Calculated properties

near-interface dangling-bond defect on a Si atom bonded to three C atoms, in SiO<sub>2</sub> on the polar (0001)/(000-1) surfaces of 4H-SiC, 0.8 Å into the 4H-SiC from interface 1, the Si face, (0001), of 4H-SiC against SiO2, total charge 0, reaction: Si-F → bare Si + F in a nearby bond / HSE06 (remark: one path at one site in one model; the bonds that change differ from those named; not checked against measurements) / forward activation energy: 1.93 eV / reverse energy barrier: 0.32 eV / reaction energy (negative = exothermic): 1.61 eV
threefold-coordinated N with a dangling bond (bonded to two Ga and one Al) near Si<sub>3</sub>N<sub>4</sub>/Al<sub>0.25</sub>Ga<sub>0.75</sub>N interfaces on polar Al<sub>0.25</sub>Ga<sub>0.75</sub>N faces, 1.0 Å into the Al0.25Ga0.75N from interface 2, the N face, (000-1), of Al0.25Ga0.75N against Si3N4, total charge 0, reaction: N-H → bare N + H on a nearby anion / RPBE (remark: one path at one site in one model; the bonds that change differ from those named; not checked against measurements) / forward activation energy: 0.53 eV / reverse energy barrier: 1.33 eV / reaction energy (negative = exothermic): -0.81 eV
O vacancy near the interface of a-Al<sub>2</sub>O<sub>3</sub> on ML WSe<sub>2</sub>, 1.7 Å into the amorphous Al2O3 from interface 1, total charge 0, reaction: the O vacancy + H2 → 2 H on its cations / HISS (remark: one path at one site in one model; an end point may not be fully relaxed; may include a change elsewhere in the stack; not checked against measurements) / forward activation energy: 1.17 eV / reverse energy barrier: 1.91 eV / reaction energy (negative = exothermic): -0.74 eV
threefold-coordinated Si atom (O_3≡Si•) near the interface of SiO<sub>2</sub> on Si(001) (model 2), 2.6 Å into the amorphous SiO2 from interface 1, total charge 0, reaction: Si-Cl + H2O → Si-OH + HCl / HSE06 (remark: one path at one site in one model; not checked against measurements) / forward activation energy: 1.07 eV / reverse energy barrier: 1.48 eV / reaction energy (negative = exothermic): -0.41 eV
an O vacancy near the interface of amorphous SiO2 on β-Ga2O3(-201), 0.4 Å into the amorphous SiO2 from interface 1, total charge +1, reaction: H in the O vacancy → the vacancy + H on a nearby anion / HISS (remark: one path at one site in one model; an end point may not be fully relaxed; more than one step, with one saddle converged; the path dips below its start; not checked against measurements) / forward activation energy: 3.07 eV
an In dangling bond (backed by two As and one O) near the interface of HfO2 on In-terminated InAs(001), 0.3 Å into the InAs from interface 1, the upper cation-terminated (001) face of InAs against HfO2, total charge 0, reaction: among the atoms of In• + HF, a step that breaks As-In and F-H and forms As-H / HISS (remark: one path at one site in one model; a more direct path may be much lower; the start was held apart, and is no minimum; the path dips below its start; not checked against measurements) / forward activation energy: 0.46 eV
near-interface Al-O bond in amorphous Al<sub>2</sub>O<sub>3</sub>/SnO(001), 0.4 Å into the amorphous Al2O3 from interface 1, total charge 0, reaction: Al-O + H2O → Al-OH + H-O / HSE06+D3(BJ) (remark: one path at one site in one model; may include a change elsewhere in the stack; not checked against measurements) / forward activation energy: 0.27 eV / reverse energy barrier: 1.44 eV / reaction energy (negative = exothermic): -1.16 eV
N dangling bond (backed by two Si) near the interface of Si3N4 on GaN(1-100), 3.1 Å into the amorphous Si3N4 from interface 1, total charge 0, reaction: N• + H2 → N-H + H / RPBE (remark: one path at one site in one model; not checked against measurements) / forward activation energy: 0.28 eV / reverse energy barrier: 0.83 eV / reaction energy (negative = exothermic): -0.55 eV
As DB (AsGaIn back-bonded) near Al<sub>2</sub>O<sub>3</sub>/In<sub>0.5</sub>Ga<sub>0.5</sub>As(001) with As termination, 1.4 Å into the In0.5Ga0.5As from interface 2, the lower As-terminated (001) face of In0.5Ga0.5As against Al2O3, total charge 0, reaction: As-H → H in one of that atom's back bonds / HISS (remark: one path at one site in one model; the bonds that change differ from those named; the reactants have a lower arrangement; not checked against measurements) / forward activation energy: 0.83 eV / reaction energy (negative = exothermic): -0.84 eV
O vacancy near the interface of HfO<sub>2</sub>/SiO<sub>2</sub> on the Si(110) substrate, 0.1 Å into the amorphous HfO2 from interface 2, the first interface of SiO2 with HfO2, total charge +1, reaction: H in the O vacancy → the vacancy + H on a nearby anion / r2SCAN (remark: one path at one site in one model; an end point may not be fully relaxed; not checked against measurements) / forward activation energy: 3.48 eV
a Ge dangling bond (backed by two Si and one Ge) near the interface of SiO2 on relaxed Si0.25Ge0.75(001), 1.4 Å into the Si0.25Ge0.75 from interface 1, total charge 0, reaction: Ge• + HCl → Ge-Cl + H / RPBE (remark: one path at one site in one model; the released atom ends up bonded, not free; not checked against measurements) / forward activation energy: 0.67 eV / reverse energy barrier: 0.94 eV / reaction energy (negative = exothermic): -0.28 eV
dangling bond on a twofold-coordinated N atom (two Si neighbors) close to the SiO<sub>2</sub>/Si<sub>3</sub>N<sub>4</sub> interface, 6.6 Å into the amorphous Si3N4 from interface 2, total charge 0, reaction: N-H → bare N + H on a nearby anion / RPBE (remark: one path at one site in one model; not checked against measurements) / forward activation energy: 1.44 eV / reverse energy barrier: 0.17 eV / reaction energy (negative = exothermic): 1.27 eV
interface of SiO<sub>2</sub> on Si<sub>0.5</sub>Ge<sub>0.5</sub>(001) (strained to match Si) with a nearby Si dangling bond whose three back bonds go to Ge, O and Si, 0.7 Å into the Si0.5Ge0.5 from interface 2, total charge 0, reaction: Si-H + H′2 → Si-H′ + HH′ / RPBE (remark: one path at one site in one model; the reactants have a lower arrangement; the same calculation in HSE06 missed its lab check) / forward activation energy: 1.48 eV
O vacancy near the GeO<sub>2</sub>/Ge(001) interface (model 2), 1.5 Å into the Ge from interface 1, total charge 0, reaction: Ge-Ge + H2 → Ge-H + H-Ge / RPBE (remark: one path at one site in one model; not checked against measurements) / forward activation energy: 2.45 eV
threefold-coordinated Ga atom with one dangling bond and three N neighbours, near the interface between SiO<sub>2</sub> and the polar faces of GaN, 0.7 Å into the GaN from interface 1, the Ga face, (0001), of GaN against SiO2, total charge 0, reaction: among the atoms of Ga-H + H′2, a step that breaks Ga-O, Ga-H and H-H and forms Ga-H and H-H / r2SCAN (remark: one path at one site in one model; a more direct path may be much lower; not checked against measurements) / forward activation energy: 0.86 eV
an O dangling bond (backed by one Hf) near the interface of amorphous HfO2 on monolayer WSe2, 1.2 Å into the amorphous HfO2 from interface 1, total charge 0, reaction: O-H → bare O + H on a nearby anion / HISS (remark: one path at one site in one model; not checked against measurements) / forward activation energy: 1.83 eV
three-coordinated Ge defect (2 × Ge, 1 × O neighbors) near the interface of Ge(001) with Al<sub>2</sub>O<sub>3</sub>, 0.9 Å into the Ge from interface 1, the upper (001) face of Ge against Al2O3, total charge -1, reaction: Ge-H + H in a bond of the channel → bare Ge + H2 / r2SCAN (remark: one path at one site in one model; the reactants have a lower arrangement; not checked against measurements) / forward activation energy: 0.51 eV / reaction energy (negative = exothermic): -1.14 eV
an As dangling bond (backed by two Ga and one As) near the interface of Al2O3 on As-terminated GaAs(001), 1.2 Å into the GaAs from interface 1, the upper As-terminated (001) face of GaAs against Al2O3, total charge 0, reaction: As-H → bare As + H on a nearby anion / HISS (remark: one path at one site in one model; not checked against measurements) / forward activation energy: 1.84 eV / reverse energy barrier: 1.28 eV / reaction energy (negative = exothermic): 0.56 eV
an O vacancy near the interface of SiO2 on the polar faces of Al0.25Ga0.75N, 5.9 Å into the amorphous SiO2 from interface 1, the metal face, (0001), of Al0.25Ga0.75N against SiO2, total charge +1, reaction: among the atoms of Si-H-Si, a step that breaks O-Si and Si-H and forms Ga-O and O-H / HSE06 (remark: one path at one site in one model; a more direct path may be much lower; may include a change elsewhere in the stack; more than one step, with one saddle converged; not checked against measurements) / forward activation energy: 3.75 eV / reverse energy barrier: 0.56 eV
threefold-coordinated Ga atom with one dangling bond and three As neighbours, near the interface between HfO<sub>2</sub> and GaAs(110), 1.0 Å into the GaAs from interface 1, the upper (110) face of GaAs against HfO2, total charge 0, reaction: Ga-H → bare Ga + H in a nearby bond / HSE06 (remark: one path at one site in one model; the bonds that change differ from those named; not checked against measurements) / forward activation energy: 1.80 eV / reverse energy barrier: 0.63 eV / reaction energy (negative = exothermic): 1.17 eV
a Si dangling bond (backed by three Si) near the interface of HfO2 on Si(001), 0.7 Å into the Si from interface 2, the lower (001) face of Si against HfO2, total charge 0, reaction: Si-H → H in one of that atom's back bonds / RPBE (remark: one path at one site in one model; the same calculation in HSE06 missed its lab check) / forward activation energy: 1.15 eV
threefold-coordinated Si with back bonds to one Ge, one O and one Si near the interface of HfO<sub>2</sub>/SiO<sub>2</sub> on Si-strained Si<sub>0.75</sub>Ge<sub>0.25</sub>(001), 0.6 Å into the Si0.75Ge0.25 from interface 1, the upper (001) face of Si0.75Ge0.25 against SiO2, total charge 0, reaction: Si-H + H2S → Si-SH + H2 / r2SCAN+rVV10 (remark: one path at one site in one model; an end point may not be fully relaxed; the reactants have a lower arrangement; not checked against measurements) / forward activation energy: 3.48 eV
vacant O site near the boundary between non-crystalline SiO<sub>2</sub> and non-crystalline InGaZnO<sub>4</sub> (model 2), 0.5 Å into the amorphous InGaZnO4 from interface 2, total charge 0, reaction: the O vacancy + H2 → 2 H on its cations / HSE06 (remark: one path at one site in one model; not checked against measurements) / forward activation energy: 1.22 eV / reverse energy barrier: 2.15 eV / reaction energy (negative = exothermic): -0.93 eV
an O vacancy near the interface of amorphous SiO2 on monolayer MoS2, 4.5 Å into the amorphous SiO2 from interface 1, total charge +1, reaction: Si-H-Si → Si-Si + H on a nearby anion / HISS (remark: one path at one site in one model; not checked against measurements) / forward activation energy: 2.26 eV